Calculated properties

crystal & space group & method & result \\
\hline
Y2Sc4Si3O2 & I4/mmm & r²SCAN & plasma frequency ω$_{p}$ 2.07 eV; root-mean-square Fermi velocity 2.58 ×10⁵ m/s; product of resistivity and mean free path 32.6 ×10⁻¹⁶ Ω m²; ħω_p,min 1.24 eV; max. plasma freq. 2.38 eV; ρ$_{0λ}$ along the best axis 24.8 ×10⁻¹⁶ Ω m² \\
IrZn2 & P4/mmm & r²SCAN & avg. Bader vol. (Ir) 21.1 Å3; avg. Bader vol. (Zn) 14.5 Å3 \\
Ta$_{4}$FeC$_{2}$ & Cmcm & r²SCAN & average volume per atom 13 A^3/atom \\
InSb$_{2}$Se$_{4}$Br & C2/m & r2SCAN+rVV10 & ratio of bulk modulus to shear modulus 1.92; longitudinal sound velocity 3.06 km s⁻¹; transverse sound velocity 1.70 km s⁻¹; mean sound velocity v$_{m}$ 1.89 km s⁻¹; Debye temperature (Θ$_{D}$) 186 K; κ$_{L}$,min 0.39 W m-1 K-1 \\
Cs$_{2}$AgPdF$_{6}$ & Fm$\bar{3}$m & r²SCAN & plasma frequency ω$_{p}$ 1.78 eV; root-mean-square Fermi velocity 3.79 ×10⁵ m/s; product of resistivity and mean free path 61.1 ×10⁻¹⁶ Ω m²; spin polarization of the current 100 % \\
ScTi$_{2}$Ni$_{9}$ & P4/mmm & r²SCAN & resistivity–mean free path product along the worst axis 22.7 ×10⁻¹⁶ Ω m² \\
Zr4AlN2 & Cmcm & r²SCAN & ε$_{1}$ at 633 nm 1.5; ε″(633 nm) 17 \\
CoRuP$_{2}$ & P2$_{1}$/m & r²SCAN & bulk modulus B 209 GPa \\